First-principles data

| crystal | symmetry | case | theory | result |
|---|---|---|---|---|
| alamosite (PbSiO₃) | - | - | HSE06 | net spin moment 0.0 μB per atom |
| MgAl₄As₄Te | P2₁, monoclinic | carriers: holes | HSE06 with spin-orbit coupling where it matters, at 300 K | density of states effective mass of holes calculated with the HSE06 hybrid functional 0.58 m0 |
| MnHf₂O₅ | Cmcm, orthorhombic | - | HSE06 | ΔE_f -3.2 eV/atom |
| (103) AgBe₂AlS₄ surface | I4̄, tetragonal | - | r²SCAN | surface energy per unit area 0.6 J/m2 |
| Ti7S6 | P63/mmc | - | r²SCAN+D4 | ΔE_f -1.4 eV/atom |
| (210) ordered ZnSe₀.₂S₀.₈ surface | I4̄, tetragonal | - | r²SCAN+rVV10 | semilocal IP 6.25 eV; CBM depth below vacuum (semi-local functional) 3.73 eV |
| ZnGa2GeAs4 | I-4 | compare: mixture | RPBE | RPBE equilibrium volume 24.35 A^3/atom; ΔE_f (RPBE) -0.230 eV/atom |
| PtSb2(PO4)2(P2O7)2 | R-3 | - | G0W0@r²SCAN | computed G0W0 band gap 3.83 eV |